HSE06 ΔSCF on r2SCAN+rVV10 geometries gives a surface Hf atom (bonded to 6 O, and to N of the adsorbate; 1.8 Å below the adsorbate-free surface's top heavy atom; one of 2 alike) beside the adsorbed product of the step O-H* + Ga(NMe2)3 → O-Ga(NMe2)2* + HNMe2 on hydroxylated monoclinic HfO2(-111), with 2.3 terminal OH and 2.3 bridging OH per nm² (coverage 0.76 per nm²) (remark: its lab check passed, but had no case like this; its calibration, in a metal, may not carry over; the product may have lower forms; less sure for a transition metal in a compound) an EB(Hf 4f7/2) (adsorbate-free surface E_vac = 0, calibrated to one experimental line) of 21.42 eV.